DFT results

Compound, Symmetry, System, expt., Theory, Remark, Result
BeGa2SiN4, Pmn2_1, -, -, r²SCAN, -, volume 9.8 Å³/atom
NdHfAl2, P6_3/mmc, -, -, r²SCAN, 4f moments left out; the magnetic order is undecided, largest atomic moment 0.17 μB; magnetisation 0.04 T; size of the spin polarisation at Fermi level 41 %; lead of parallel spins over the best other order 2 meV per magnetic atom
Pb2PoS, P6_3/mmc, -, -, r²SCAN, -, volume 31.9 Å³/atom
LiHfNiAl, F-43m, -, -, HSE06, -, calculated least direct gap 1.62 eV; calculated band gap with spin-orbit coupling 1.00 eV
Ga4VO8, C2/m, -, -, r2SCAN+U, -, density 5.31 g/cm³; energy above competing phases 0 meV/atom
RuSbTe4, P2_1/m, -, -, r2SCAN+rVV10, -, formation energy -0.19 eV/atom
zinc-blende copper monobromide, -, -, "band gap = 3.0 eV (zincblende, direct, approximate)", HSE06, -, calculated band gap 2.20 eV
Ba2Ti3Sb4, Ibam, -, -, r²SCAN, -, largest atomic moment 1.13 μB; magnetisation 0.16 T; size of the spin polarisation at Fermi level 98 %; lead of parallel spins over the best other order 5 meV per magnetic atom
SiBCP, R3m, -, -, r²SCAN, -, magnetic moment 0.00 μB/atom
Fe2MoO6, Pbcn, -, -, r2SCAN+U, -, largest atomic moment 3.93 μB; magnetisation 0.00 T; lead of parallel spins over the best other order -101 meV per magnetic atom
Cu9Co8Se16, I-42m, -, -, r²SCAN, the magnetic order is undecided, magnetic moment 0.20 μB/atom
V2FeIr, Cmcm, without spin polarization, -, r²SCAN, -, density 11.52 g/cm³; cohesive energy 5.47 eV/atom; states at Fermi level 1.172 per eV per atom
Mn2Al2Sn3Si2, Immm, -, -, r²SCAN, -, magnetic moment 0.00 μB/atom
KWO3, Pm-3m, -, -, r²SCAN, -, density 7.45 g/cm³; energy above competing phases -8 meV/atom; cohesive energy 5.80 eV/atom; states at Fermi level 0.20 per eV per atom
Ag2RhHfO5, P1, -, -, r²SCAN, the magnetic order is undecided, largest atomic moment 0.52 μB; magnetisation 0.03 T; size of the spin polarisation at Fermi level 19 %; lead of parallel spins over the best other order -4 meV per magnetic atom
LiAl5S8, F-43m, -, -, derived from r2SCAN and from the RPA on formation and cohesion (on r2SCAN's orbitals), -, excess of the RPA's formation energy over the functional's -0.10 eV per atom
MnNH·NH3, P2_1/c, transition: Néel, -, "HSE06 fit to orders, Monte Carlo", -, Néel temperature by the fit to orders in HSE06 955 K
Ba2NiAlN3, Pca2_1, -, -, r2SCAN+rVV10, -, density 5.42 g/cm³; energy above competing phases 56 meV/atom; cohesive energy 4.84 eV/atom
TlAsTe2, R-3m, -, -, G0W0@HSE06 with spin-orbit coupling, -, inversion energy by G0W0 (negative if inverted) 0.43 eV; margin of the class by G0W0 0.43 eV; lasting inversion energy by G0W0 0.43 eV
Co23Ni3, P-43m, -, -, r²SCAN, -, largest atomic moment 2.03 μB; magnetisation 1.84 T; size of the spin polarisation at Fermi level 63 %; lead of parallel spins over the best other order 60 meV per magnetic atom
MnFeVO5, Pnma, -, -, r2SCAN+U, -, shear modulus 36 GPa; Young's modulus 96 GPa
Mn2Al9, P21/c, -, -, r²SCAN, -, formation energy -0.13 eV/atom
BaHf5Sn3, Pmmn, -, -, r²SCAN, -, magnetic moment 0.00 μB/atom
Sr4Mo4O11, Pba2, -, -, r²SCAN, -, density 5.27 g/cm³; cohesive energy 5.46 eV/atom
YAgTa2Te6, P-1, -, -, r2SCAN+rVV10, -, formation energy -0.65 eV/atom
Cd4Fe6Te13, I-43m, -, -, r²SCAN, -, formation energy -0.09 eV/atom
V3Fe5Zn2, R3m, -, -, r²SCAN, -, formation energy -0.02 eV/atom
Cs2AuBi, Cmcm, (111)-oriented surface, -, r²SCAN, -, surface energy 0.19 J/m2
NiIr3Sb12, R-3, -, -, r²SCAN, -, shear modulus 58 GPa; Young's modulus 146 GPa
W3Ni, Ibam, -, -, r²SCAN, -, calculated band gap 0.00 eV
Ba4CuO4, I4/mmm, without spin polarization, -, r²SCAN, -, density 6.14 g/cm³; cohesive energy 5.02 eV/atom; states at Fermi level 0.055 per eV per atom
Sn3SbAs, P-3m1, -, -, r2SCAN+rVV10, -, density 6.63 g/cm³; energy above competing phases 38 meV/atom; cohesive energy 3.26 eV/atom; states at Fermi level 0.35 per eV per atom